DFT results

compound  space group  case  theory  remark  result
CdAg<sub>2</sub>SiSe<sub>4</sub>  I-42m, #121  under uniaxial strain of -0.5% in the [001] direction  HSE06 hybrid DFT  without LO-TO splitting  ω<sub>max</sub>(Γ) 417 cm⁻¹
AlIn<sub>2</sub>P<sub>2</sub>As  I-4m2, #119  (001) biaxial strain, ε<sub>∥</sub> = +1.6%, ε<sub>⊥</sub> = 0  HSE06 hybrid DFT  -  calculated direct band gap 1.544 eV